According to DFT (r2SCAN), a Ni substitutional on Ir in CuIrPdTi (F-43m, #216) (1 in 8) has a density of states within about 0.4 eV of the Fermi level of 0.423 states/eV per atom.
According to DFT-LDA, delta-Pd2Al3 (P-3m1) has a density of states within about 0.4 eV of the Fermi level of 0.231 states/eV per atom.
At the PBEsol+U+SOC level, Au2Si2Sm (I4/mmm, #139) shows a density of states within about 0.4 eV of the Fermi level of 0.514 states/eV per atom, a largest spin moment on one atom of 5.431 μB and a largest orbital moment on one atom, in size of 1.957 μB.
According to HSE06+D3(BJ), a neutral Se vacancy (site 4 of 4) in Pt3Se8Ta (P-3m1, #164) (36-atom cell) (remark: doubtful: the cells may differ in a second way, such as a distortion that only some of them made, so their differences needn't come from the stated change) has a density of states within about 0.4 eV of the Fermi level of 0.134 states/eV per atom.
At the DFT (r2SCAN) level, CeMg2Si2 (P4/mmm, #123) shows a density of states within about 0.4 eV of the Fermi level of 0.816 states/eV per atom, a spin polarisation near the Fermi level of 53.74 % and a largest spin moment on one atom of 0.820 μB.
According to DFT-LDA, a Pt substitutional on Rh (next to 10 Ir and 2 Rh) in Ir5Rh3 (Cmmm, #65) (1 in 12) has a density of states within about 0.4 eV of the Fermi level of 1.113 states/eV per atom.
According to DFT (r2SCAN), Mo2NbS8Ta (Pmm2, #25) has a density of states within about 0.4 eV of the Fermi level of 0.333 states/eV per atom.
According to DFT (PBEsol), a neutral Ge vacancy in C2GaGeZr4 (P-6m2, #187) (32-atom cell) has a density of states within about 0.4 eV of the Fermi level of 0.416 states/eV per atom.
According to hybrid DFT (HSE06), a neutral Cu vacancy (next to 9 Cu, 2 La and 1 Ni) in LaNiCu11 (P-1) (26-atom cell) has a density of states within about 0.4 eV of the Fermi level of 0.284 states/eV per atom.
At the hybrid DFT (HSE06) level, a Fe substitutional on Mn in MnMo2Ti (F-43m, #216) (1 in 8) shows a density of states within about 0.4 eV of the Fermi level of 0.638 states/eV per atom.
According to TM, CoO8Re2 (P-3, #147) has a density of states within about 0.4 eV of the Fermi level of 0.219 states/eV per atom, a spin polarisation near the Fermi level of -99.95 % and a largest spin moment on one atom of 2.623 μB.
At the SOGGA level, a Sn substitutional on vanadium (12-fold site) in B2V3 (P4/mbm, #127) (1 in 18) shows a density of states within about 0.4 eV of the Fermi level of 0.412 states/eV per atom.